At the r2SCAN ΔSCF level, an Al atom (bonded to 4 O at 1.76 to 1.87 Å; bonded to the added O; 3.2 Å into the amorphous Al2O3 from the electrode's outer plane) at interstitial O (2.1 Å into the amorphous Al2O3 from the electrode's outer plane) in a stack of amorphous Al$_2$O$_3$ layer between (001)-oriented TiN electrodes with an additional 5.2 oxygen atoms per square nanometre (remark: atoms' shifts narrowly missed their lab check; one small model of the interface; the stack has a lower, rebuilt form; includes a wider rearrangement of the stack; atoms move off their sites; the frozen core made Al's shifts 12% off in test molecules) shows a change in the same atom's Al 2p binding energy on introducing the defect of 0.32 eV.
At the HSE06 ΔSCF level, an Al atom (bonded to 5 O at 1.80 to 1.91 Å; 3.9 Å into the amorphous Al2O3 from the interface) in a stack of (100)-oriented orthorhombic Hf$_{0.5}$Zr$_{0.5}$O$_2$ on amorphous Al$_2$O$_3$ (remark: atoms' shifts narrowly missed their lab check; one small model of the interface; the alloy is an ordered stand-in; the frozen core made Al's shifts 12% off in test molecules) shows an Al 2p chemical shift from the average binding energy in the bulk-like region of the amorphous Al$_2$O$_3$ of -0.29 eV.
According to HSE06 ΔSCF on r2SCAN geometries, a vacancy–S defect pair (V$_{\mathrm{Al}}$–S$_{\mathrm{N}}$) in AlN (charge -2, atom: Al with 3 N at 1.87 to 1.88 Å and 1 S at 2.20 Å, 2.2 Å from the defect) (remark: such values missed their lab check, which had only other elements) has an Al 2p core-level shift relative to the perfect crystal of -0.71 eV.
At the r2SCAN ΔSCF level, Ge on the Al site (Ge$_{\mathrm{Al}}$) in α-Al$_2$O$_3$ (charge +1, atom: Al with 6 O at 1.83 to 2.01 Å, 2.7 Å from the defect) (remark: such values missed their lab check, which had only other elements) shows an Al 2p core-level shift relative to the perfect crystal of 0.55 eV, an Al 2p BE shift due to initial-state effects, relative to the perfect lattice of 0.54 eV and a final-state term of the Al 2p CLS (referenced to the defect-free bulk) of 0.01 eV.
At the HSE06 ΔSCF level, an Al atom (bonded to 5 O at 1.78 to 1.95 Å; 5.3 Å into the amorphous Al2O3 from the interface) in a stack of Al$_2$O$_3$/In$_{0.5}$Ga$_{0.5}$As(110) interface (remark: atoms' shifts narrowly missed their lab check; one small model of the interface; the alloy is an ordered stand-in; the frozen core made Al's shifts 12% off in test molecules) shows an Al 2p chemical shift from the average binding energy in the bulk-like region of the amorphous Al$_2$O$_3$ of 0.14 eV.
At the HSE06 ΔSCF on r2SCAN geometries level, a H–Al defect pair (H$_{\mathrm{i}}$–Al$_{\mathrm{Ge}}$) in rutile GeO$_2$ (charge 0, atom: Al with 6 O at 1.82 to 1.99 Å, part of the defect) (remark: such values missed their lab check, which had only other elements) shows an Al 2p XPS chemical shift vs. Al on the Ge site (q = -1) of 0.60 eV.
According to PBEsol ΔSCF on HSE06 geometries, an Al atom (bonded to 4 O at 1.74 to 1.82 Å; 2.5 Å from the defect's centre; 0.1 Å into the amorphous Al2O3 from the interface) at interstitial H (charge +1; 1.9 Å into the amorphous SiO2 from the interface) in a stack of bilayer of a-Al$_2$O$_3$ on top of a-SiO$_2$ (remark: atoms' shifts narrowly missed their lab check; one small model of the interface; the frozen core made Al's shifts 12% off in test molecules) has a change in the same atom's Al 2p binding energy on introducing the defect of 1.45 eV, an Al 2p core-level shift in the initial-state approximation, with respect to the same atom in the absence of the defect of 1.45 eV and a final-state component of the Al 2p CLS vs. the same atom in the defect-free cell of 0.00 eV.
According to PBEsol ΔSCF on HSE06 geometries, an Al atom (bonded to 4 O at 1.75 to 1.79 Å; 7.2 Å into the amorphous Al2O3 from the interface) in a stack of (001)Si/Al$_2$O$_3$ structure (remark: atoms' shifts narrowly missed their lab check; one small model of the interface; the frozen core made Al's shifts 12% off in test molecules) has an Al 2p chemical shift from the average binding energy in the bulk-like region of the amorphous Al$_2$O$_3$ of -0.09 eV, an initial-state component of the aluminum 2p chemical shift from the mean peak position inside the amorphous Al$_2$O$_3$ of -0.08 eV and a final-state contribution to the Al 2p core-level shift relative to the mean line inside the amorphous Al$_2$O$_3$ of -0.01 eV.
At the HSE06 ΔSCF level, an Al atom (bonded to 5 O at 1.81 to 1.98 Å; 5.6 Å into the amorphous Al2O3 from the interface) in a stack of bilayer of a-HfO$_2$ on top of a-Al$_2$O$_3$ (remark: atoms' shifts narrowly missed their lab check; one small model of the interface; the frozen core made Al's shifts 12% off in test molecules) shows an Al 2p chemical shift from the average binding energy in the bulk-like region of the amorphous Al$_2$O$_3$ of -0.12 eV.
At the HSE06 ΔSCF level, an Al atom (bonded to 5 O at 1.83 to 1.94 Å; 3.7 Å from the defect's centre; 3.6 Å into the amorphous Al2O3 from the interface) at an O vacancy with added 2 H (charge +2; 0.1 Å into the amorphous Al2O3 from the interface) in a stack of bilayer of a-Al$_2$O$_3$ on top of a-InGaZn$_4$O$_7$ (remark: atoms' shifts narrowly missed their lab check; one small model of the interface; includes a wider rearrangement of the stack; atoms move off their sites; the frozen core made Al's shifts 12% off in test molecules) shows an Al 2p binding energy shift relative to the average inside the defect-free amorphous Al$_2$O$_3$ of 1.58 eV.
According to r2SCAN ΔSCF on HSE06 geometries, an Al atom (bonded to 6 O at 1.89 to 2.09 Å; 2.3 Å into the amorphous Al2O3 from the interface) in a stack of Al$_2$O$_3$-covered, gallium-terminated GaSb(001) (remark: atoms' shifts narrowly missed their lab check; one small model of the interface; the frozen core made Al's shifts 12% off in test molecules) has an Al 2p chemical shift from the average binding energy in the bulk-like region of the amorphous Al$_2$O$_3$ of -0.28 eV.
According to r2SCAN ΔSCF on HSE06 geometries, an Al atom (bonded to 4 O at 1.69 to 1.84 Å; 2.3 Å from the defect's centre; 1.8 Å into the amorphous Al2O3 from the interface at the Ga face (0001) of GaN) at an O vacancy (charge +2; 0.8 Å into the amorphous Al2O3 from the interface at the Ga face (0001) of GaN) in a stack of Al$_2$O$_3$/GaN(0001) interface (remark: atoms' shifts narrowly missed their lab check; one small model of the interface; the glass has partly ordered; includes a wider rearrangement of the stack; the frozen core made Al's shifts 12% off in test molecules) has a change in the same atom's Al 2p binding energy on introducing the defect of 0.81 eV.
According to r2SCAN ΔSCF, an added Al atom (bonded to 1 O at 1.87 Å, 1 C at 2.07 Å and 1 Al at 2.83 Å; in the electrode's outer plane) at Al on Ti's site (in the electrode's outer plane) in a stack of amorphous HfO$_2$ sandwiched between Ti$_3$AlC(001) electrodes (remark: atoms' shifts narrowly missed their lab check; one small model of the interface; the stack's own moments are left out; the frozen core made Al's shifts 12% off in test molecules) has an Al 2p BE shift vs. the mean BE inside the defect-free electrode of 1.57 eV.
At the PBEsol ΔSCF on HSE06 geometries level, an Al atom (bonded to 4 O at 1.72 to 1.84 Å; 2.1 Å from the defect's centre; 1.9 Å into the amorphous Al2O3 from the interface) at an O vacancy (charge 0; 0.1 Å into the amorphous In3GaZn2O8 from the interface) in a stack of bilayer of a-Al$_2$O$_3$ on top of a-In$_3$GaZn$_2$O$_8$ (remark: atoms' shifts narrowly missed their lab check; one small model of the interface; not converged with the cell's size; the frozen core made Al's shifts 12% off in test molecules) shows a change in the same atom's Al 2p binding energy on introducing the defect of 0.46 eV, an Al 2p core-level shift in the initial-state approximation, with respect to the same atom in the absence of the defect of 0.62 eV and a final-state component of the Al 2p CLS vs. the same atom in the defect-free cell of -0.16 eV.
According to LAK ΔSCF on r2SCAN geometries, an Al atom (bonded to 3 O at 1.76 to 1.81 Å and 1 N at 1.87 Å; bonded to the added N; 3.1 Å into the amorphous Al2O3 from the electrode's outer plane) at interstitial N (1.3 Å outside the electrode's outer plane) in a stack of amorphous Al2O3 between Mo(110) electrodes with 6.2 more O per nm² (remark: atoms' shifts narrowly missed their lab check; one small model of the interface; the stack has a lower, rebuilt form; includes a wider rearrangement of the stack; the shift's zero is unsure by a few tenths of an eV; the frozen core made Al's shifts 12% off in test molecules) has an Al 2p binding energy shift with respect to the average in defect-free amorphous Al$_2$O$_3$ at 3–5.5 Å from the metal of -1.13 eV.
At the r2SCAN ΔSCF level, Al on Si's site next to Mg on Si's site in α-quartz SiO2 (space group P3221) (charge -1, atom: Al with 4 O at 1.69 to 1.88 Å, part of the defect) (remark: such values missed their lab check, which had only other elements) shows an Al 2p XPS chemical shift vs. Al on the Si site (q = -1) of 0.96 eV, an Al 2p BE shift due to initial-state effects, relative to the Al-on-Si defect at q = -1 of 1.03 eV and a core-hole screening contribution to the Al 2p binding-energy shift with respect to substitutional Al_Si with charge -1 of -0.07 eV.